Calculated properties

Formula; Functional; Remark; Result
non-crystalline Ta2O5-GeO2 (40 mol% GeO2, balance Ta2O5); r2SCAN with HSE06's shift; a learned potential made the glass; computed Tauc-plot optical bandgap 4.80 eV
non-crystalline P5Se45Te50; r2SCAN with HSE06's shift; "a learned potential made the glass; this method failed a lab check: Tauc gap, between like materials"; computed Tauc-plot optical bandgap 0.556 eV
non-crystalline SnO2-ZnO-SiO2-In2O3 (31.9 mol% ZnO, 14.9 mol% SiO2 and 6.4 mol% In2O3, balance SnO2); DFT-r2SCAN; a learned potential made the glass; zero-frequency dielectric constant 12.7
a-B29Fe65Mo6; DFT-r2SCAN; a learned potential made the glass; "density 7.389 g/cm³; ⟨CN⟩ 12.0; mean nearest-neighbour bond distance 2.437 Å; energy of formation -0.0123 eV atom⁻¹"
non-crystalline SiO2-B2O3-P2O5 (25.8 mol% B2O3 and 6.6 mol% P2O5, balance SiO2); r2SCAN with HSE06's shift; a learned potential made the glass; "computed Tauc-plot optical bandgap 8.03 eV; refractive index at 633 nm 1.472"
amorphous B58Ca37Al5 oxynitride with 44% N; DFT-r2SCAN; a learned potential made the glass; zero-frequency dielectric constant 9.44
amorphous Ge31Te57Se12; r2SCAN with HSE06's shift; a learned potential made the glass; refractive index at 1550 nm 3.980
non-crystalline Ge44Se6Te50; r2SCAN+rVV10; a learned potential made the glass; "density 5.465 g/cm³; E-modulus 27.8 GPa; ⟨CN⟩ 2.88; mean nearest-neighbour bond distance 2.684 Å; energy of formation 0.0361 eV atom⁻¹"
non-crystalline B2O3-Y2O3-ZrO2-SiO2 (27.8 mol% SiO2, 20.8 mol% B2O3 and 18.1 mol% Y2O3, balance ZrO2); r2SCAN with HSE06's shift; a learned potential made the glass; "computed Tauc-plot optical bandgap 5.67 eV; refractive index at 633 nm 1.827"
amorphous Si80Al20 oxynitride with 45% N; r2SCAN+rVV10; a learned potential made the glass; "density 2.773 g/cm³; E-modulus 155 GPa; mean number of nearest neighbours around a cation 4.01; mean nearest-neighbour bond distance 1.713 Å; energy of formation -2.06 eV atom⁻¹"
non-crystalline Hf0.79Al0.21O1.895; r2SCAN with HSE06's shift; a learned potential made the glass; "computed Tauc-plot optical bandgap 5.57 eV; refractive index at 633 nm 2.021"
non-crystalline TiO2-PbO (38 mol% PbO, balance TiO2); r2SCAN with HSE06's shift; a learned potential made the glass; "computed Tauc-plot optical bandgap 3.59 eV; refractive index at 633 nm 2.373"
non-crystalline SiO2-Al2O3-CaO (25.4 mol% CaO and 15.6 mol% Al2O3, balance SiO2); r2SCAN with HSE06's shift; a learned potential made the glass; "computed Tauc-plot optical bandgap 6.57 eV; refractive index at 633 nm 1.599"
non-crystalline Si0.6Al0.4OxNy (N/(N+O) = 0.32); DFT-r2SCAN; a learned potential made the glass; zero-frequency dielectric constant 6.79
non-crystalline Ge16S39Sb45; r2SCAN with HSE06's shift; "a learned potential made the glass; this method failed a lab check: Tauc gap, between like materials"; computed Tauc-plot optical bandgap 0.496 eV
non-crystalline Ga25S28Se32Si15; r2SCAN with HSE06's shift; "a learned potential made the glass; this method failed a lab check: Tauc gap, between like materials"; computed Tauc-plot optical bandgap 2.23 eV
amorphous Ge50As12S22Se16; r2SCAN+rVV10; a learned potential made the glass; "density 4.391 g/cm³; E-modulus 40.4 GPa; ⟨CN⟩ 3.13; mean nearest-neighbour bond distance 2.419 Å; energy of formation -0.0809 eV atom⁻¹"
non-crystalline Ge0.2As0.4Se0.4; DFT-HSE06; a learned potential made the glass; computed E_gap (excl. tail states) 1.95 eV
non-crystalline Al2O3-HfO2-TiO2 (40.8 mol% Al2O3 and 15.5 mol% TiO2, balance HfO2); r2SCAN+rVV10; a learned potential made the glass; "density 5.613 g/cm³; E-modulus 151 GPa; mean number of nearest neighbours around a cation 5.27; mean nearest-neighbour bond distance 1.939 Å; energy of formation -3.39 eV atom⁻¹"
non-crystalline Si–B–N–H (10 at.% Si, 20 at.% B, 30 at.% N and 40 at.% H, 1.727 g/cc); DFT-r2SCAN; a learned potential made the glass; zero-frequency dielectric constant 4.79
a-Co40Fe45Zr15; DFT-r2SCAN; a learned potential made the glass; "density 7.912 g/cm³; ⟨CN⟩ 12.6; mean nearest-neighbour bond distance 2.655 Å; energy of formation -0.00590 eV atom⁻¹"
non-crystalline Si0.76Al0.24OxNy (N/(N+O) = 0.05); r2SCAN+rVV10; a learned potential made the glass; "density 2.379 g/cm³; E-modulus 84.0 GPa; mean number of nearest neighbours around a cation 4.03; mean nearest-neighbour bond distance 1.662 Å; energy of formation -2.88 eV atom⁻¹"
non-crystalline Zr0.5Ti0.3Te0.2O2; DFT-r2SCAN; a learned potential made the glass; zero-frequency dielectric constant 22.6
non-crystalline Ge5In20S30Sb45; r2SCAN+rVV10; a learned potential made the glass; "density 5.387 g/cm³; E-modulus 35.8 GPa; ⟨CN⟩ 3.29; mean nearest-neighbour bond distance 2.722 Å; energy of formation -0.179 eV atom⁻¹"
non-crystalline Si0.46Mg0.25Al0.23B0.06OxNy (N/(N+O) = 0.3); DFT-r2SCAN; a learned potential made the glass; zero-frequency dielectric constant 7.52
amorphous Ge5Se63Te32; r2SCAN with HSE06's shift; a learned potential made the glass; refractive index at 1550 nm 3.436
non-crystalline Si0.09C0.91 (3.102 g/cc); r2SCAN+rVV10; a learned potential made the glass; "E-modulus 547 GPa; ⟨CN⟩ 3.71; mean nearest-neighbour bond distance 1.605 Å; energy of formation 0.610 eV atom⁻¹; calculated pressure 6.0 GPa"
amorphous Si75C16N9 at 2.227 g/cm³; DFT-r2SCAN; a learned potential made the glass; zero-frequency dielectric constant 15.4
non-crystalline Si0.68Al0.19Ca0.13OxNy (N/(N+O) = 0.4); r2SCAN with HSE06's shift; a learned potential made the glass; "computed Tauc-plot optical bandgap 5.15 eV; refractive index at 633 nm 1.745"
non-crystalline La2O3-Ta2O5 (40 mol% Ta2O5, balance La2O3); r2SCAN with HSE06's shift; a learned potential made the glass; "computed Tauc-plot optical bandgap 5.23 eV; refractive index at 633 nm 2.031"
non-crystalline Si0.67B0.19Ba0.14OxNy (N/(N+O) = 0.58); r2SCAN+rVV10; a learned potential made the glass; "mean nearest-neighbour bond distance 2.004 Å; energy of formation -1.83 eV atom⁻¹"
non-crystalline Ge18Se14.8Te67.2; DFT-HSE06; a learned potential made the glass; computed E_gap (excl. tail states) 1.40 eV